First-principles data

formula & space group & system & method & remark & valence band maximum below the vacuum level [eV] \\
\hline
chalcopyrite AgInSe$_2$(101) surface & - & outermost layer Ag, subsurface Se and Ag, from the bulk band edges & r²SCAN+rVV10 & - & 5.53 \\
In2TiO5 & Pnma & (001) surface, ending in O over O and Ti, from the bulk band edges & r²SCAN & - & 7.81 \\
monoclinic AgCuIn$_2$Te$_2$Se$_2$(11$\bar{1}$) surface & C2, No. 5 & outermost layer Ag, subsurface Te, from the bulk band edges & HSE06 & - & 5.39 \\
trigonal Mn$_2$Fe(CN)$_6$(10$\bar{1}$1) surface & P$\bar{3}$1m, No. 162 & outermost layer half a layer of N, subsurface C, half a layer of N and MnC, from the bulk band edges & HSE06 & - & 9.52 \\
rhombohedral YInTeSe(11$\bar{2}$0) surface & R3m, No. 160 & outermost layer YInTeSe, subsurface YInTeSe, from the bulk band edges & r²SCAN+rVV10 & - & 3.80 \\
monoclinic La$_5$Nb$_2$O$_{12}$(100) surface & C2/m, No. 12 & outermost layer 2 La, subsurface 4 O, from the bulk band edges & r²SCAN & The ionisation energy lies outside the usual range, so it may be wrong & 1.63 \\
monoclinic Sr$_2$VO(PO$_4$)$_2$(010) surface & Cc, No. 9 & outermost layer 2 O, subsurface Sr and P, from the bulk band edges & r²SCAN+U & - & 5.66 \\
orthorhombic Al$_2$Mo$_3$O$_{12}$(100) surface & - & outermost layer O, subsurface O and MoO, from the bulk band edges & HSE06 & - & 9.56 \\
tetragonal Hf$_3$Ni$_4$Sb$_4$(101) surface & I$\bar{4}$2m, No. 121 & outermost layer Ni, subsurface HfSb and Ni, from the bulk band edges & HSE06 & - & 4.51 \\
SrLaO2(O2) & Cm & (110) surface, ending in O over O and La, from the bulk band edges & r²SCAN & - & 5.88 \\
AgCuCdSiTe4 & I-4 & (103) surface, ending in Ag over Te, from the bulk band edges & HSE06 & - & 5.25 \\
alpha-Sr$_2$P$_2$O$_7$(001) surface & - & outermost layer O (out of 3 O), subsurface P, O, 2 O (out of 3 O) and Sr, from the bulk band edges & r²SCAN & - & 8.67 \\
Ag3SnP7 & P21/m & (010) surface, ending in half a plane of AgSnP over Ag, from the bulk band edges & HSE06 & - & 4.86 \\
monoclinic Sc$_2$GeO$_5$(001) surface & C2/c, No. 15 & outermost layer half a layer of O, subsurface GeO, Sc, half a layer of O and O, from the bulk band edges & r²SCAN & - & 8.13 \\
half-Heusler YPtSb(100) surface & - & outermost layer Pt, subsurface YSb, from the bulk band edges & HSE06 & - & 4.25 \\
orthorhombic AgGaS$_2$(110) surface & - & outermost layer AgS, subsurface Ag, from the bulk band edges & HSE06 & - & 6.93 \\
hexagonal NaBeAs(0001) surface & P6$_3$/mmc, No. 194 & outermost layer half a layer of Na, subsurface BeAs, from the bulk band edges & r²SCAN & - & 1.85 \\
tetragonal CaSn$_4$Te$_5$(112) surface & I4/mmm, No. 139 & outermost layer half a layer of CaTe, subsurface SnTe, from the bulk band edges & HSE06 & - & 3.98 \\
monoclinic LaCuMgS$_3$(101) surface & P2$_1$/m, No. 11 & outermost layer S, subsurface Mg, from the bulk band edges & r²SCAN & - & 5.20 \\
cubic GeAs$_4$S$_8$(100) surface & F$\bar{4}$3m, No. 216 & outermost layer As$_2$S$_4$, subsurface Ge, from the bulk band edges & HSE06 & - & 5.79 \\
Lu2Cu2O5 & Pna21 & (110) surface, ending in CuO over half a plane of Lu, O and Lu, from the bulk band edges & r²SCAN & - & 4.78 \\
triclinic C$_{24}$H$_{28}$Nd$_2$O$_{26}$(001) surface & P$\bar{1}$, No. 2 & outermost layer O, subsurface H and HO, from the bulk band edges & HSE06 & 4f levels left out & 5.92 \\
tetragonal double perovskite Sr₂CdWO₆ & I4/m & (001) slab, O-terminated, with 2 Sr beneath, from the bulk band edges & HSE06 & - & 5.23 \\
tetragonal NaS$_2$(112) surface & I$\bar{4}$2d, No. 122 & outermost layer half a layer of Na, subsurface Na and S, from the bulk band edges & HSE06 & - & 5.07 \\